Q: What does HSE06 on r²SCAN geometries give for a Ga atom (bonded to 4 O; 3.91 Å from the defect) at an O vacancy with one H 4.1 Å away (charge -1; as H on metal; the missing O was bonded to 3 In and 1 Ga; the metals nearest to the vacant site are In at 1.6 Å, In at 1.7 Å, In at 2.5 Å, In at 3.3 Å and In at 3.4 Å) in non-crystalline In–Ga–Zn oxide with [In]:[Ga]:[Zn] = 4:1:1 (remark: such values missed their lab check; a learned potential made the glass; it may ionize in a larger cell; metals trap two of the electrons, and in HSE06 such forms are almost never as stable as charge +1)?
A: The ⁷¹Ga QCC (C_Q) is -12.7 MHz.

Q: What does r²SCAN ΔSCF on r²SCAN+rVV10 geometries give for an N atom (in H3N2; bonded to H and N, and to Ga of the surface) of the adsorbed product of the step N2H4 → NHNH2* + H* (N2H4 dissociates at a bond to H) on pristine GaAs (110) facet (surface concentration Γ = 0.74 nm⁻²) (remark: its lab check passed, but had no case like this; the product may have lower forms)?
A: The N 1s BE (vs. E_vac of the adsorbate-free surface, one-point calibration to experiment) is 403.29 eV.

Task: estimate the RPBE + harmonic transition-state theory on rescaled r²SCAN geometries and vibrations result for migration of the iodine interstitial in TaN [P-62m] (kick-out configuration with I in place of N at the energy minimum, transport along the fastest axis [001], 1 bar I2 atmosphere, hypothetical dilute solution with no compound forming) (remark: not checked against measurements; the small cell strains the interstitial, raising its energy; the small cell strains the saddle, raising its energy; one saddle of the network is mostly a move of host atoms, with an assumed prefactor; a lower path may have been missed).
Answer: common logarithm of the permeability coefficient in atoms per metre per second at 100 °C -200.0, common logarithm of the permeability coefficient in atoms per metre per second at 400 °C -103.4 and common logarithm of the permeability coefficient in atoms per metre per second at 800 °C -58.6

Task: estimate the HSE06 ΔSCF result for an O atom (bonded to 2 Si at 1.63 to 1.64 Å with an angle of 132°; 2.5 Å from the defect's centre; 2.8 Å into the amorphous SiO2 from the interface) at an O vacancy (charge 0; 2.7 Å into the amorphous SiO2 from the interface) in a stack of SiO2 on Si0.5Ge0.5(001) strained to Si (remark: atoms' shifts narrowly missed their lab check; one small model of the interface; the alloy is an ordered stand-in).
Answer: O 1s CLS vs. the same atom with the defect absent -0.31 eV